Simulation summary

[PBEsol] Cr₂Ti₂HfN₅ (R3m, No. 160), -3.6% biaxial strain in (101̄0), no Poisson relaxation: N(E) within ~0.2 eV of EF = 0.355 states/eV per atom, degree of spin polarisation around EF = -6.99 %, largest atomic spin magnetic moment = 1.722 Bohr magnetons, strain energy = 54.66 meV/atom, average of the two in-plane principal stresses (tension taken as positive) = -28.30 GPa
[PET-MAD-S 1.6 (machine-learned potential)] BiBa₄Te₂I (I4/mmm, No. 139) (remark: without LO-TO splitting): highest-frequency Γ mode without LO–TO splitting = 104 cm-1